First-principles data

Compound & Symmetry & Method & Mean voltage with Li down to 0.05 V [V] & Capacity for Li down to 0.05 V [mAh/g] & Change of volume with Li down to 0.05 V [%] \\
\hline
Sc3Zr4S7 (scandium zirconium sulfide) & No. 174 & r2SCAN+rVV10 & 0.26 & 518 & 94 \\
Cu4Ti3O8 (copper titanium oxide) & No. 166 & r²SCAN & 0.97 & 816 & 63 \\